Relaxed structures from a DFT study of the reaction Ru(Me-amd)2(CO)2* → Ru(Me-amd)2(CO)* + CO* on Ru(10-15) precovered with 5.9 O per nm²

They can include metastable forms and reference structures, such as a clean host or a free molecule. Learned potentials proposed many of the starting structures, and made any amorphous part.

A slab (O10Ru100), relaxed in rev-vdW-DF2 with the first 50 atoms held:
110
Lattice="14.2115 0 0 -6.4626 11.9131 0 0 0 25" pbc="T T F"
Ru 7.378 0.919 6
Ru 6.086 3.301 6
Ru 4.793 5.684 6
Ru 3.501 8.067 6
Ru 2.208 10.449 6
Ru 0.273 0.148 6.134
Ru -1.02 2.53 6.134
Ru -2.312 4.913 6.134
Ru -3.605 7.296 6.134
Ru -4.897 9.678 6.134
Ru 4.793 1.058 6.803
Ru 3.501 3.441 6.803
Ru 2.208 5.824 6.803
Ru 0.916 8.206 6.803
Ru -0.377 10.589 6.803
Ru 11.899 0.287 6.937
Ru 10.607 2.67 6.937
Ru 9.314 5.053 6.937
Ru 8.022 7.435 6.937
Ru 6.729 9.818 6.937
Ru 2.208 1.198 7.607
Ru 0.916 3.581 7.607
Ru -0.377 5.963 7.607
Ru -1.669 8.346 7.607
Ru -2.962 10.729 7.607
Ru 9.314 0.427 7.741
Ru 8.022 2.81 7.741
Ru 6.729 5.192 7.741
Ru 5.437 7.575 7.741
Ru 4.144 9.957 7.741
Ru -0.377 1.338 8.411
Ru -1.669 3.72 8.411
Ru -2.962 6.103 8.411
Ru -4.254 8.485 8.411
Ru -5.547 10.868 8.411
Ru 6.729 0.567 8.544
Ru 5.437 2.949 8.544
Ru 4.144 5.332 8.544
Ru 2.852 7.714 8.544
Ru 1.559 10.097 8.544
Ru 11.25 1.477 9.214
Ru 9.957 3.86 9.214
Ru 8.665 6.242 9.214
Ru 7.372 8.625 9.214
Ru 6.08 11.008 9.214
Ru 4.144 0.706 9.348
Ru 2.852 3.089 9.348
Ru 1.559 5.471 9.348
Ru 0.267 7.854 9.348
Ru -1.026 10.237 9.348
Ru 8.67 1.624 9.999
Ru 7.383 4.001 10.003
Ru 6.083 6.386 9.996
Ru 4.797 8.77 10.02
Ru 3.506 11.162 10.024
Ru 1.548 0.831 10.091
Ru 0.262 3.24 10.141
Ru -1.005 5.602 10.131
Ru -2.326 8.002 10.121
Ru -3.594 10.37 10.154
Ru 6.076 1.769 10.803
Ru 4.779 4.12 10.821
Ru 3.474 6.515 10.795
Ru 2.19 8.887 10.812
Ru 0.885 11.276 10.817
Ru 13.149 0.984 10.935
Ru 11.879 3.367 10.887
Ru 10.595 5.736 10.927
Ru 9.296 8.12 10.906
Ru 7.992 10.497 10.92
Ru 2.163 4.291 11.6
Ru -0.367 9.041 11.621
Ru 10.605 1.186 11.713
Ru 3.491 1.924 11.682
Ru 9.291 3.511 11.725
Ru 7.99 5.871 11.731
Ru 0.939 6.632 11.677
Ru 6.761 8.253 11.699
Ru 5.43 10.647 11.806
Ru -1.682 11.408 11.757
Ru 0.878 1.999 12.335
Ru -0.415 4.388 12.391
Ru 5.445 6.04 12.434
Ru -1.688 6.724 12.356
Ru -4.336 11.554 12.358
Ru 8.021 1.242 12.46
Ru 6.733 3.684 12.466
Ru -3.132 9.183 12.46
Ru 2.922 10.815 12.5
Ru 4.11 8.442 12.553
Ru 11.205 4.606 13.121
Ru 9.895 6.789 13.144
Ru 12.612 2.079 13.232
O -1.427 8.452 13.232
Ru 8.569 9.436 13.203
Ru 5.539 1.471 13.267
Ru 4.308 3.782 13.316
Ru 2.916 6.294 13.306
Ru 1.65 8.541 13.314
Ru 0.355 11.055 13.339
Ru 7.337 11.684 13.291
O 2.463 1.346 13.352
O 4.502 10.144 13.564
O -1.553 11.568 13.792
O -1.422 3.939 14.073
O -4.101 8.435 14.128
O 3.458 4.961 14.524
O 12.891 0.912 14.628
O 0.875 9.654 14.567
O 7.787 10.314 14.635
